Calculated properties

Calculations on a B substitutional on Ga (BGa) in ordered Ga0.25Al0.75P (space group P-43m) (chemically ordered alloy) with DD-RSH-CAM yield a d_NN(B–P) at q = 0 of 2.07 Å and an off-center displacement of B (charge state 0) of 0.01 Å.